Simulation summary

bare Ru(0001) versus AlN(0001), with NH2 on three in four of the top Al atoms and NH3 on the rest, initial uptake of bis(ethylcyclopentadienyl)ruthenium after the inhibitor acetic acid (100 Pa; a full layer wherever it stays), precursor at 10 Pa
functional: transition-state theory on r2SCAN+rVV10 (no better than guessing on published processes)
remark: this method missed its lab check on sticking probabilities; first steps on ideal surfaces, not a film's selectivity; this approach missed its lab check on selectivity; uptake on AlN may be too low; uptake on Ru(0001) is rough
log10[uptake rate on Ru(0001) / uptake rate on AlN] at 150 °C: -2.6
log10[uptake rate on Ru(0001) / uptake rate on AlN] at 250 °C: -2.3
log10[uptake rate on Ru(0001) / uptake rate on AlN] at 350 °C: -2.1